Computed values

LDA predicts that Mg2CdC3N6 (C2/m, No. 12) has an effective mass of electrons of 1.02 m0.